Simulation summary

Formula, Space group, Case, Method, Remark, Single stable charge state of the dopant [e]
BiSbTe3, P2/m, "B on Sb's site, an ordered alloy", r2SCAN+rVV10 with HSE06 band edges, a further charge may be stable; this method missed its lab check, 0.00
InAl3As4, "P-43m, #215", "Er-for-Al substitution (Er_{Al}), chemically ordered alloy", r2SCAN with HSE06 band edges, -, 0.00